{"compound": "4H-ZnS", "system": "Co incorporated on the Zn sublattice (Co_Zn) (site 2 of 2), substituted fraction x = 1/16", "method": "HSE", "substitution energy [eV]": 0.05}